Task: estimate the r2SCAN result for YZr$_{2}$As$_{3}$ (space group Immm, No. 71).
Answer: resistivity–mean free path product along the worst axis 18.9 ×10⁻¹⁶ Ω m²